LC-ωPBE-D3(BJ)/SMD//B3LYP-D4 run on cleavage of the Si–O bond in Si(OH)3-OH by aqueous H3PO4, no added explicit water, 1 mol L⁻¹ etchant, associative reaction path (remark: this method missed its lab check; the change with temperature is unreliable) finished: log₁₀(k_TST/s⁻¹) per bond (80 °C, [etchant] = 1 M) = 3.1, log₁₀(k_TST/s⁻¹) per bond (160 °C, [etchant] = 1 M) = 3.3
ωB97M-V/C-PCM//B3LYP-D4 run on the aqueous cleavage of the Si-C bond of Si(OH)3-CH3 (a cluster model of a low-k organosilicate) by acid hydrolysis with H3O⁺, 2 further explicit waters, etchant at 1 mol/L, dissociative path (remark: this method missed its lab check; the change with temperature is unreliable; probably too high, as the hydronium must stay beside the bond) finished: log₁₀(k_TST/s⁻¹) per bond (80 °C, [etchant] = 1 M) = -12.0, log₁₀(k_TST/s⁻¹) per bond (160 °C, [etchant] = 1 M) = -8.9
PBE0-D3(BJ)/SMD//B3LYP-D4 run on the aqueous oxidation of the Ge-Si bond of Ge(SiH3)(OH)2-SiH3 (a cluster model of SiGe) by H2O2, no further explicit waters, etchant at 1 mol/L, multistep oxidation (remark: this method missed its lab check; the change with temperature is unreliable; ωB97M-V's barriers for Ge and SiGe are far above those from measured etch rates) finished: log₁₀(k_TST/s⁻¹) per bond (80 °C, [etchant] = 1 M) = -4.9
LC-ωPBE-D3(BJ)/SMD//B3LYP-D4 run on aqueous reaction of water with the WO3 model cluster WO2(OH)-OWO2OH that breaks the W–O bond, 3 extra explicit H2O, pure water, hydrolysis reaction (remark: this method missed its lab check; the change with temperature is unreliable; the metal has fewer neighbors than in many solids, so may react far more easily than its film; the metal may hold too few waters; ωB97M-V's barriers on metals are below measured ones; forms with a further bridge, which can be much lower, were left out) finished: common logarithm of the transition-state theory (TST) rate per bond per second in pure water at 80 °C = 7.2, common logarithm of the transition-state theory (TST) rate per bond per second in pure water at 160 °C = 8.0
LC-ωPBE-D3(BJ)/SMD//B3LYP-D4 run on aqueous Hf-O scission with F⁻ as the etching species (Hf(OH)3-OHf(OH)3 cluster for HfO2), microsolvated by 4 extra waters, 1 mol/L etchant, metal binds the entering ligand first (remark: this method missed its lab check; the change with temperature is unreliable; the metal has fewer neighbors than in many solids, so may react far more easily than its film; the metal may hold too few waters; ωB97M-V's barriers on metals are below measured ones; forms with a further bridge, which can be much lower, were left out) finished: log₁₀(k_TST/s⁻¹) per bond (80 °C, [etchant] = 1 M) = 3.9
LC-ωPBE-D3(BJ)/SMD//B3LYP-D4 run on SiH2-Si + H2SO5 reaction (aqueous Si-Si oxidation, Si(100) modeled as an edge of the H-terminated Si10 cage), concerted oxidation pathway, 3 extra explicit waters, 1 mol L⁻¹ pre-associated etchant (remark: this method missed its lab check; the change with temperature is unreliable) finished: log10 of the reaction rate per bond in 1/s from the Eyring equation at 80 °C with the preassociated etchant complex at 1 M = -12.5, log10 of the reaction rate per bond in 1/s from the Eyring equation at 130 °C with the preassociated etchant complex at 1 M = -10.5
PBE0-D3(BJ)/SMD//B3LYP-D4 run on aqueous reaction of water with the CdSe model cluster Cd(OH)(H2O)2-SeH that breaks the Cd–Se bond, 3 extra explicit H2O, pure water, hydrolysis reaction (remark: this method missed its lab check; the change with temperature is unreliable; the metal has fewer neighbors than in many solids, so may react far more easily than its film; the metal may hold too few waters; ωB97M-V's barriers on metals are below measured ones) finished: common logarithm of the transition-state theory (TST) rate per bond per second in pure water at 80 °C = 3.5, common logarithm of the transition-state theory (TST) rate per bond per second in pure water at 160 °C = 3.8
ωB97M-V/C-PCM//B3LYP-D4 run on Ge–Ge bond scission by OH⁻ in water for the germanium model cluster GeH2(GeH3)–GeH3, direct mechanism with no adduct intermediate, 6 additional explicit waters, etchant concentration 1 mol/L (remark: this method missed its lab check; the change with temperature is unreliable; ωB97M-V's barriers for Ge and SiGe are far above those from measured etch rates) finished: log₁₀(k_TST/s⁻¹) per bond (80 °C, [etchant] = 1 M) = -4.8